Compound	Space group	Case	Theory	Remark	ΔE_sub [eV]
inverse spinel MgGa2O4	Imma	Zn substituting for Ga (6-fold site), 1 in 8	GGA-PBEsol	-	2.96
GeSi7	Pm	P substituting for Ge, 1 in 4	GGA-PBEsol	doubtful: it includes the strain energy of another functional's geometry	0.17
2H-WS2	P63/mmc	Cr substituting for W, 1 in 8	rVV10	doubtful	0.57
D019 Ti3Ga	-	manganese atom occupying a titanium lattice site (Mn_Ti), 1-in-18 replacement	r2SCAN+rVV10	doubtful: it includes the strain energy of another functional's geometry	0.33
Mg4S3Te	No. 6	bromine atom occupying a tellurium lattice site (Br_Te) (site 2 of 2), 1-in-4 replacement	PET-OMat-S (machine-learned potential)	-	-0.05
ilmenite-type LiAsO3	R-3	Ge substituting for As, 1 in 8	MACE-MPA-0 (machine-learned potential)	-	-0.42
Zr3TiSi4	No. 6	aluminum atom occupying a silicon lattice site (Al_Si) (site 2 of 4), 1-in-16 replacement	LDA	doubtful: it includes the strain energy of another functional's geometry	0.93
ZrNbC2	P4/mmm	Pb substituting for Zr, 1 in 8	GGA-PBE	-	8.08
HfTaTe4	No. 164	zirconium atom occupying a hafnium lattice site (Zr_Hf), 1-in-4 replacement	PBE+D3(BJ)	-	-0.22
FePtNi6	Fm-3m	Cu substituting for Fe, 1 in 4	PET-OMat-S (machine-learned potential)	-	0.08
B4P3N	No. 215	selenium atom occupying a phosphorus lattice site (Se_P), 1-in-12 replacement	SevenNet-0 (machine-learned potential)	-	1.20
MgCd4Se3Te2	No. 8	lithium atom occupying a cadmium lattice site (Li_Cd) (site 4 of 4), 1-in-12 replacement	GGA-PBE	doubtful: it includes the strain energy of another functional's geometry	-0.14
R8 Ge	-	phosphorus at a substitutional site (P_Ge) (site 2 of 2), 1-in-32 replacement	r2SCAN+SOC	doubtful: it includes the strain energy of another functional's geometry	0.35
theta-Al2Cu	I4/mcm	Cd substituting for Al, 1 in 16	MACE-MPA-0 (machine-learned potential)	-	0.47
Al2SeS	No. 187	iron atom occupying an aluminum lattice site (Fe_Al) (next to 1 Al and 3 S), 1-in-16 replacement	PBE+D3(BJ)	-	2.14
Ru2Al3	No. 139	zinc atom occupying an aluminum lattice site (Zn_Al) (next to 9 Al and 5 Ru), 1-in-15 replacement	optB88-vdW	doubtful: it includes the strain energy of another functional's geometry	1.23
KFeTe2	No. 15	cadmium atom occupying an iron lattice site (Cd_Fe), (010)-oriented, in-plane biaxial strain of +3%, 1 of 8 sites doped	GGA-PBEsol	doubtful: it includes the strain energy of another functional's geometry	-0.40
spinel CdCr2O4	-	aluminum atom occupying a cadmium lattice site (Al_Cd), 1-in-4 replacement	r²SCAN	-	-2.42
Hf2TiC3	No. 164	niobium atom occupying a titanium lattice site (Nb_Ti), 1-in-4 replacement	GGA-PBE	-	0.06
SiGe	No. 11	sulfur atom occupying a germanium lattice site (S_Ge) (next to 3 Ge and 1 Si), biaxially strained by +2% in the (001) plane ({110} in cubic notation), substituted fraction 1/16	LDA	doubtful: it includes the strain energy of another functional's geometry	0.90
CaMgNi4	F-43m	Cu substituting for Ni, 1 in 16	revTPSS	doubtful: it includes the strain energy of another functional's geometry	0.05
Ga2AlN3	No. 156	carbon atom occupying a nitrogen lattice site (C_N) (next to 3 Al and 1 Ga), 1-in-12 replacement	GGA-PBE	-	4.12
WMo3S6Se2	No. 8	tantalum atom occupying a molybdenum lattice site (Ta_Mo) (site 3 of 3), 1-in-6 replacement	PBE+D3(BJ)	-	-0.38
HfTa3C4	R-3m	N substituting for C (next to 2 Hf and 4 Ta), under +3% of biaxial strain in the (111) plane, 1 in 16	PET-OMat-S (machine-learned potential)	-	-1.18